Simulation summary

gaseous MnCp2, name: bis(cyclopentadienyl)manganese by ωB97M-V//ωB97X-D3(BJ) (remark: not checked against measurements) => anion vertical detachment energy 0.48 eV
amorphous InGaZnO4 of low density (5.53 g/cm³), Ga atom (with a share of the trapped electrons; neighbours O at 1.85, 1.86 and 1.88 Å; nearest metal In at 2.69 Å; 1.16 Å from the defect) at an O vacancy (charge 0; the missing O was bonded to 2 In and 1 Ga; nearest metals Ga at 1.2 Å, In at 1.8 Å, In at 2.6 Å, Ga at 3.3 Å and Zn at 3.6 Å) by r²SCAN (remark: such values missed their lab check; a learned potential made the glass) => ⁷¹Ga quadrupole coupling C_Q (eQV_zz/h) 9.7 MHz, asymmetry ηQ of the quadrupole coupling tensor 0.63
fluorinated (111) surface of bixbyite In2O3 with 3.4 bridging F atoms per nm², following adsorption of 4.5 HF per nm², surface unit cell of 1.78 nm² by HSE06//r2SCAN+rVV10 (remark: a rebuilt layer, which a real surface needn't reach) => valence band maximum of the slab's upper half relative to vacuum -8.45 eV, E_LUMO − E_vac for the upper half of the slab -5.56 eV
β-silicon carbide, native C interstitial, 3C polytype, charge +1, spin 1/2, about D2 symmetry, nucleus: Si with 4 C at 1.88 to 1.90 Å, 3.49 Å from the atom with the most spin, mean of 4 alike by HSE06 (remark: the isotropic part lacks core polarization) => weakest principal silicon-29 hyperfine coupling -1.76 MHz, ²⁹Si A-tensor principal component of second-largest magnitude -1.86 MHz, ²⁹Si principal hyperfine coupling constant of largest magnitude -2.87 MHz
exchange reaction SiH2Cl2(g) + AlH3(g) → SiH3Cl(g) + AlH2Cl(g) by transition-state theory with Eckart tunneling on ωB97M-V//ωB97X-D3(BJ) (remark: not checked against measurements; overstated, as the saddle lies below the reactants) => log10 k_HPL at 100 °C (k in cm³/molecule/s) -14.1, log10 k_HPL at 200 °C (k in cm³/molecule/s) -13.9, log10 k_HPL at 300 °C (k in cm³/molecule/s) -13.8, log10 k_HPL at 400 °C (k in cm³/molecule/s) -13.6
Si0.5Ge0.5(100)-(2×1):H surface (one H on each dimer atom) with 19.6 O per nm² then adsorbed, removal of one surface atom as SiH(g), surface unit cell of 1.23 nm² by RPBE//r2SCAN+rVV10 (remark: not checked against measurements; a rebuilt layer, which a real surface needn't reach; an upper bound; one random arrangement of the alloy) => removal energy at the easiest site found, with any ligands taken from the surface 7.07 eV
gas-phase reaction SiBr3N(CH3)2 → SiBr2N(CH3)2 + Br by a collision-limit estimate on PBE0-D3(BJ) with Lindemann falloff (remark: not checked against measurements) => lg(k_upper / s⁻¹) at 300 °C, 100 Pa of N2 -16.1
bare Ru(0001), reaction HfCp(NMe2)3 → C11H22HfN3* + H* (by C-H scission; HfCp(NMe2)3 = (cyclopentadienyl)tris(dimethylamido)hafnium) at a full inhibitor layer of CF3COOH (bound by CF3COOH → C2O2F3* + ½ H2; 6.3 per nm²), 1.57 nm² cell by rev-vdW-DF2//r2SCAN+rVV10 (remark: not checked against measurements; from a constrained structure, not a true saddle; the adsorbed precursor is ionized, so this holds only at about one per cell; the inhibitors move aside, over an unknown barrier) => activation barrier from the adsorbed state 5.66 eV